Simulation summary

compound; space group; method; result
NiCu2Zn2; Cmmm; DFT (r2SCAN); "imaginary part of the interband dielectric function at 0.5 eV 40; imaginary part of the interband dielectric function at 0.75 eV 34; imaginary part of the interband dielectric function at 1 eV 25; imaginary part of the interband dielectric function at 1.25 eV 22; imaginary part of the interband dielectric function at 1.5 eV 19; imaginary part of the interband dielectric function at 2 eV 12"
TaFeIrPt; Pmmm; DFT (r2SCAN); "imaginary part of the interband dielectric function at 0.5 eV 20; imaginary part of the interband dielectric function at 0.75 eV 20; imaginary part of the interband dielectric function at 1 eV 21; imaginary part of the interband dielectric function at 1.25 eV 21; imaginary part of the interband dielectric function at 1.5 eV 26; imaginary part of the interband dielectric function at 2 eV 34"
Sb8Se9; R-3m; r2SCAN+rVV10; "imaginary part of the interband dielectric function at 3 eV 26; imaginary part of the interband dielectric function at 5 eV 4.2"
La2Ir4CuAs3; P-4m2; DFT (r2SCAN); "imaginary part of the interband dielectric function at 3 eV 14; imaginary part of the interband dielectric function at 5 eV 9.4"
La3Ge4; Immm; DFT (r2SCAN); "imaginary part of the interband dielectric function at 0.5 eV 42; imaginary part of the interband dielectric function at 0.75 eV 36; imaginary part of the interband dielectric function at 1 eV 28; imaginary part of the interband dielectric function at 1.25 eV 27; imaginary part of the interband dielectric function at 1.5 eV 18; imaginary part of the interband dielectric function at 2 eV 12"
Ba2AgAu4Zn3; P-4m2; DFT (r2SCAN); "imaginary part of the interband dielectric function at 0.5 eV 63; imaginary part of the interband dielectric function at 0.75 eV 36; imaginary part of the interband dielectric function at 1 eV 30; imaginary part of the interband dielectric function at 1.25 eV 25; imaginary part of the interband dielectric function at 1.5 eV 20; imaginary part of the interband dielectric function at 2 eV 16"
Sc5PdAg4; P4/mmm; DFT (r2SCAN); "imaginary part of the interband dielectric function at 3 eV 7.7; imaginary part of the interband dielectric function at 5 eV 7.5"
Y2Cu7; R-3m; DFT (r2SCAN); "imaginary part of the interband dielectric function at 0.5 eV 127; imaginary part of the interband dielectric function at 0.75 eV 54; imaginary part of the interband dielectric function at 1 eV 31; imaginary part of the interband dielectric function at 1.25 eV 24; imaginary part of the interband dielectric function at 1.5 eV 18; imaginary part of the interband dielectric function at 2 eV 11"